Ba$_2$IrSbN (P4/mmm, No. 123) / r²SCAN+rVV10 / daylight through a 10 nm film: 51 %
HSeF (P1) / r²SCAN+rVV10 / daylight through a 10 nm film: 59 %
SrCaNi$_2$P$_2$ (P$\bar{3}$m1, No. 164) / r²SCAN / daylight through a 10 nm film: 45 %
BaPd$_2$Au (R$\bar{3}$m, No. 166) / r²SCAN / daylight through a 10 nm film: 38 %
NiI$_2$F$_2$ (Cmmm, No. 65) / r²SCAN+U+rVV10 / daylight through a 10 nm film: 62 %
Ag3TeSe (R32) / r²SCAN / daylight through a 10 nm film: 57 %
Ca$_2$NiRhN$_2$ (Pmmm, No. 47) / r²SCAN / daylight through a 10 nm film: 51 %
TaS$_2$ (R$\bar{3}$m, No. 166) / r²SCAN+rVV10 / daylight through a 10 nm film: 52 %
CuTe (C2/m, No. 12) / r²SCAN / daylight through a 10 nm film: 55 %
CaPd$_2$Al (R$\bar{3}$m, No. 166) / r²SCAN / daylight through a 10 nm film: 48 %
CaCuGe (P$\bar{6}$m2, No. 187) / r²SCAN / daylight through a 10 nm film: 45 %
SrGeN (P4/nmm, No. 129) / r²SCAN / daylight through a 10 nm film: 58 %